DFT results

Crystal & Symmetry & System & Method & Remark & Defect formation energy [eV] \\
\hline
La4Sb3 & I-43d & neutral La interstitial, 28-atom cell, La-rich & r²SCAN & doubtful: it includes the strain energy of another functional's geometry & 2.56 \\